Computed values

Task: estimate the DFT-r2SCAN result for the (010) surface of LaCuGe2 (space group Cmcm) (ending in La over Ge).
Answer: work function φ 2.24 eV

Task: estimate the DFT-r2SCAN result for the (103) surface of Ba2Mn3Sb2O2 (space group I4/mmm) (ending in BaMn over Sb2O).
Answer: work function φ 2.14 eV

Q: What does DFT-r2SCAN give for the tetragonal AlZn$_2$MgBa(101) surface (space group I$\bar{4}$m2) (outermost layer Ba, subsurface Al)?
A: The work function φ is 2.02 eV.

Q: What does DFT-r2SCAN give for the tetragonal Be$_{12}$W(100) surface (space group I4/mmm) (outermost layer Be, subsurface Be and 4 Be)?
A: The work function φ is 4.97 eV.

Task: estimate the DFT-r2SCAN result for the hexagonal Ga$_3$Au$_2$PdMg$_3$(11$\bar{2}$0) surface (space group P$\bar{6}$2m) (outermost layer half a plane of Ga, subsurface 2 Ga).
Answer: work function φ 4.30 eV

Task: estimate the DFT-r2SCAN result for the monoclinic Mo$_2$Ta$_2$C$_3$(001) surface (space group C2/m) (outermost layer Mo, subsurface C).
Answer: work function φ 3.88 eV

Task: estimate the r2SCAN+rVV10 result for the (0001) surface of Tb6FeBi2 (space group P-62m) (ending in Tb3Fe over Tb3Bi2).
Answer: work function φ 2.90 eV

Task: estimate the DFT-r2SCAN result for the (010) surface of DyCrB4 (space group Pbam) (ending in 2 B over Dy).
Answer: work function φ 4.23 eV

Task: estimate the DFT-r2SCAN result for the orthorhombic PdRhLa(001) surface (space group Imma) (outermost layer half a plane of Rh, subsurface La).
Answer: work function φ 3.10 eV

Q: What does DFT-r2SCAN give for the Mn5Si3-type Zr$_5$Si$_3$(10$\bar{1}$1) surface (outermost layer 2 Zr, subsurface Si)?
A: The work function φ is 3.27 eV.

Q: What does DFT-r2SCAN give for the Cr3Si-type AlNb$_3$(100) surface (outermost layer half a plane of Nb, subsurface Nb$_2$Al)?
A: The work function φ is 3.87 eV.

Q: What does DFT-r2SCAN give for the tetragonal Rh$_2$LaSi$_2$N(101) surface (space group I4/mmm) (outermost layer half a plane of La, subsurface Rh)?
A: The work function φ is 2.85 eV.